Computed values

clean Ge(001)-2×1, band of the Si-H stretch of SiH bonded to two Cl and Ge (one mode per cell) at the reacting site after the step SiH2Cl2(g) → SiHCl2* + H* (at the two atoms of one dimer (bare Ge and bare Ge)), 2.6 nm² cell by PBEsol (remark: not checked against measurements; the product may have lower forms; rough, from few k-points) -> total in-plane IR intensity per cell (both components added) 160 km/mol
ordered Hf0.5Zr0.5O2 in Pc, O-site F neighboring Hf-site Al, polar orthorhombic phase, Hf and Zr in alternate (001) planes, charge +1, spin 1/2, on the O site with 2 Hf and 1 Zr at a mean 2.11 Å, about C1 symmetry, nucleus: Al with 5 O at 1.84 to 1.96 Å, part of the defect, 1.96 Å from the atom with the most spin by r2SCAN on HSE06 geometries (remark: a lower, rearranged state exists; the isotropic part lacks core polarization) -> ²⁷Al isotropic hyperfine coupling constant -24.2 MHz, axial part b of the aluminum-27 hyperfine interaction (A∥ = A_iso + 2b) 0.76 MHz